{"compound": "ZrTiN2", "space_group": "R-3m", "method": "rSCAN", "average DOS within approximately ±0.2 eV of the Fermi level [states/eV per atom]": 0.393, "mean carrier speed at the Fermi energy [10⁵ m/s]": 6.819}